Computed values

| Compound | Symmetry | System | Theory | Remark | Surface energy [J/m²] |
|---|---|---|---|---|---|
| Tl2ReCl2Br4(001) | #12 | 11.8 Å thick | PBEsol | not the ground state | 0.1 |
| Sr4HgPb2(10-11) | #166 | 9.6 Å thick | PBEsol | - | 0.7 |